r2SCAN predicts that the (110) surface plane of CaMgLa2 [P4/mmm] (5.7 Å thick film) has an avg. NN distance rNN of 3.433 Å, a slab thickness between the outermost nuclei of 3.999 Å and a minimum interatomic distance of 3.357 Å.
PBEsol gives the (010) surface of TeSe [P212121] (13.1 Å film) an avg. NN distance rNN of 2.590 Å, a slab thickness between the outermost nuclei of 11.80 Å and a minimum interatomic distance of 2.479 Å.
r2SCAN+D3(BJ) gives a sheet of Hf2SeTe3 [Pm] (2 layers) an avg. NN distance rNN of 2.775 Å, a separation of the outermost nuclei along the surface normal of 10.27 Å and an average interlayer spacing of 6.711 Å.
r2SCAN predicts that the (11-20) surface plane of ordered CaCuP0.5As0.5 [P-6m2] (4.1 Å thick film) has an avg. NN distance rNN of 2.436 Å, a slab thickness between the outermost nuclei of 2.177 Å and a minimum interatomic distance of 2.217 Å.
r2SCAN gives the (010) surface of Au2Ag3 [Immm] (6.1 Å film) an avg. NN distance rNN of 2.866 Å, a slab thickness between the outermost nuclei of 4.076 Å and a minimum interatomic distance of 2.859 Å.
PBEsol gives the (11-20) surface plane of BaMgAgGa [R3m] (7.0 Å thick film) an avg. NN distance rNN of 2.876 Å, a slab thickness between the outermost nuclei of 4.843 Å and a minimum interatomic distance of 2.680 Å.
PBEsol gives a (11-20) film of Sc2SiS (about 7 Å thick ({110} on the underlying cubic axes), with Y for the outermost Sc) an avg. NN distance rNN of 2.610 Å, a separation of the outermost nuclei along the surface normal of 6.150 Å and a substituent–host NN distance in the slab of 2.575 Å.
HSE06+D3 predicts that an ultrathin sheet of CdPSe2S [C2/m] (1 layer thick) has an avg. NN distance rNN of 2.233 Å, a separation of the outermost nuclei along the surface normal of 3.580 Å, a unit-cell parameter a of 6.369 Å and a unit-cell edge length b of 11.26 Å.
r2SCAN predicts that the (110) surface of MgLa2Al [Fm-3m] (8.1 Å film) has an avg. NN distance rNN of 3.284 Å, a slab thickness between the outermost nuclei of 5.895 Å and a minimum interatomic distance of 3.251 Å.
r2SCAN gives the (001) surface plane of YScPd [Pnma] (12.5 Å thick film) an avg. NN distance rNN of 2.688 Å, a slab thickness between the outermost nuclei of 11.29 Å and a minimum interatomic distance of 2.615 Å.
r2SCAN gives the (100) surface plane of ordered CdSn0.5Ge0.5As2 [I-42m] (5.9 Å thick film) an avg. NN distance rNN of 2.544 Å, a slab thickness between the outermost nuclei of 5.859 Å and a minimum interatomic distance of 2.452 Å.
PBEsol gives the (010) surface plane of SnGeTe3 [Ima2] (12.6 Å thick film) an avg. NN distance rNN of 2.812 Å, a slab thickness between the outermost nuclei of 10.12 Å and a minimum interatomic distance of 2.718 Å.
HSE06 predicts that the (11-20) surface plane of CaBe2P2 [P-3m1] (9.3 Å thick film) has an avg. NN distance rNN of 2.292 Å, a slab thickness between the outermost nuclei of 7.617 Å and a minimum interatomic distance of 2.083 Å.
r2SCAN gives the (001) surface plane of HfRhAl [Pnma] (11.2 Å thick film) an avg. NN distance rNN of 2.527 Å, a slab thickness between the outermost nuclei of 9.706 Å and a minimum interatomic distance of 2.478 Å.
r2SCAN gives the (10-11) surface plane of α-rhombohedral boron (4.0 Å thick film) an avg. NN distance rNN of 1.679 Å, a slab thickness between the outermost nuclei of 2.685 Å and a minimum interatomic distance of 1.588 Å.
PBEsol predicts that the (11-20) surface plane of NiCu3 [P-6m2] (6.2 Å thick film) has an avg. NN distance rNN of 2.409 Å, a slab thickness between the outermost nuclei of 4.890 Å and a minimum interatomic distance of 2.313 Å.
HSE06 predicts that the (100) surface plane of LaBiO2Te [I4mm] (6.1 Å thick film) has an avg. NN distance rNN of 2.437 Å, a slab thickness between the outermost nuclei of 5.940 Å and a minimum interatomic distance of 2.142 Å.
PBEsol gives the (100) surface plane of Hf4VN4 [I4/m] (10.3 Å thick film) an avg. NN distance rNN of 2.109 Å, a slab thickness between the outermost nuclei of 9.790 Å and a minimum interatomic distance of 1.934 Å.
r2SCAN+D3(BJ) predicts that an ultrathin sheet of NbSnS2Se2 [C2/m] (1 layer thick) has an avg. NN distance rNN of 2.558 Å, a separation of the outermost nuclei along the surface normal of 3.193 Å, a unit-cell parameter a of 3.574 Å and a unit-cell edge length b of 6.603 Å.
PBEsol predicts that the (11-20) surface plane of ordered NaTaSe0.5S1.5 [P3m1] (5.1 Å thick film) has an avg. NN distance rNN of 2.521 Å, a slab thickness between the outermost nuclei of 4.078 Å and a minimum interatomic distance of 2.331 Å.
PBEsol predicts that a (100)-oriented slab of BaZn2Sb2 (approximately 13 Å thick, indexed in the ordered unit cell, with Cd on the outermost Zn sites) has an avg. NN distance rNN of 2.863 Å, a separation of the outermost nuclei along the surface normal of 10.70 Å and a substituent–host NN distance in the slab of 2.776 Å.
r2SCAN predicts that the (001) surface plane of Y2Pt [Pnma] (13.1 Å thick film) has an avg. NN distance rNN of 2.782 Å, a slab thickness between the outermost nuclei of 11.73 Å and a minimum interatomic distance of 2.681 Å.
HSE06 gives the (100) surface plane of Rb2VCl3F [Immm] (8.4 Å thick film) (remark: not the ground state) an avg. NN distance rNN of 2.581 Å, a slab thickness between the outermost nuclei of 6.656 Å and a minimum interatomic distance of 2.002 Å.
r2SCAN gives the (101) surface plane of Sc2Rh4Pt2B [I4/mmm] (4.6 Å thick film) an avg. NN distance rNN of 2.216 Å, a slab thickness between the outermost nuclei of 2.381 Å and a minimum interatomic distance of 2.050 Å.
r2SCAN predicts that the (110) surface plane of Rb2Cu2HfTe4 [C2/m] (11.9 Å thick film) has an avg. NN distance rNN of 2.815 Å, a slab thickness between the outermost nuclei of 11.86 Å and a minimum interatomic distance of 2.511 Å.
r2SCAN gives the (311) surface plane of bcc gold (12.2 Å thick film) an avg. NN distance rNN of 2.782 Å, a slab thickness between the outermost nuclei of 9.766 Å and a minimum interatomic distance of 2.781 Å.
HSE06 predicts that the (001) surface plane of ordered Rb0.5Li0.5Br [P4/nmm] (9.6 Å thick film) has an avg. NN distance rNN of 2.808 Å, a slab thickness between the outermost nuclei of 6.675 Å and a minimum interatomic distance of 2.465 Å.
r2SCAN predicts that the (110) surface of MgHfZrAg [P4mm] (11.1 Å film) has an avg. NN distance rNN of 2.889 Å, a slab thickness between the outermost nuclei of 9.063 Å and a minimum interatomic distance of 2.775 Å.
PBEsol gives the (001) surface of Hf2CuGe [P21/m] (14.0 Å film) an avg. NN distance rNN of 2.528 Å, a slab thickness between the outermost nuclei of 11.96 Å and a minimum interatomic distance of 2.401 Å.
PBEsol gives the (100) surface of SrFeB [P4/nmm] (3.7 Å film) an avg. NN distance rNN of 2.185 Å, a slab thickness between the outermost nuclei of 1.770 Å and a minimum interatomic distance of 1.862 Å.
r2SCAN predicts that the (100) surface plane of MgTiNi [P4/nmm] (7.5 Å thick film) has an avg. NN distance rNN of 2.540 Å, a slab thickness between the outermost nuclei of 6.168 Å and a minimum interatomic distance of 2.411 Å.
r2SCAN predicts that the (100) surface plane of LaCuNiGe2 [I-4m2] (6.3 Å thick film) has an avg. NN distance rNN of 2.505 Å, a slab thickness between the outermost nuclei of 4.512 Å and a minimum interatomic distance of 2.304 Å.